Task: estimate the rev-vdW-DF2 result for Al(C2H5)Cl adsorbed on Al/Rh-terminated RhAl(110).
Answer: adsorbate Al–Cl bond length 2.31 Å

Q: What does rev-vdW-DF2 give for AlCpCl adsorbed on Al/Ir-terminated IrAl(110)?
A: The adsorbate Al–Cl bond length is 2.13 Å.

Task: estimate the rev-vdW-DF2 result for Al(C₂H₅)Cl/γ-TiAl(110) (Al-terminated).
Answer: adsorbate Al–Cl bond length 2.44 Å